When iron in an interstitial position in rhombohedral GaInO₄Zn (R3m) is calculated with r²SCAN (remark: the guest may have taken a host atom's site), the nearest-neighbor Fe-O distance (charge state +3) is 1.85 angstrom.